1. orthorhombic Al3BSb3As (space group #38): SevenNet-0 (machine-learned potential) E_form -0.04 eV/atom
2. cubic MgSc3O (space group #221), applied [110]–[001] shear of +3%: r2SCAN meta-GGA mean NN distance 2.418 angstrom, shortest Sc nearest-neighbour distance 2.240 angstrom, d_max from Sc to its first coordination shell 2.240 angstrom
3. tetragonal LuGeS (space group #129): PET-MAD-S 1.6 (machine-learned potential) (remark: without LO-TO splitting) highest Γ-point phonon frequency 271 1/cm
4. rhombohedral CaLaSe2 (space group #166): rVV10 mean atomic volume 27.8 Å³/atom
5. monoclinic Ti4Ga3Si5 (space group #8): HSE06 hybrid DFT E_form -0.51 eV/atom
6. rhombohedral Zr2VIn3 (space group #166), constrained to the Zr2VAl3 lattice: PBEsol+DMFT maximum PM-phase persistent d-shell moment 1.093 μB, maximum short-time (τ = 0) d-shell moment 2.195 μB, effective mass enhancement 1.741
7. cubic Rh2CuGe (space group #225): DFT (PBEsol) D(E) averaged from about 0.2 eV below to about 0.2 eV above E_F 0.386 states/eV per atom, mean Fermi velocity ⟨v_F⟩ 5.152 10⁵ m/s
8. tetragonal WCu2In (space group #123), constrained to the WIr2In lattice: r2SCAN meta-GGA basal-plane resistivity scaling figure of merit (ρ_0λ) 12.82 10⁻¹⁶ Ω m², (ρλ)_c 12.82 10⁻¹⁶ Ω m²
9. MgGe2S2Se (space group Immm): DFT (PBEsol) calculated band gap 0.49 eV
10. monoclinic TaCoRh (space group #12): DFT-LDA D(E) averaged from about 0.2 eV below to about 0.2 eV above E_F 0.736 states/eV per atom
11. tetragonal MgCdZn2S4 (space group #121): PET-MAD-S 1.6+D3(BJ) (machine-learned potential) compression modulus 69 GPa
12. orthorhombic Hf3C (space group #71): HSEsol mean atomic volume 18.0 Å³/atom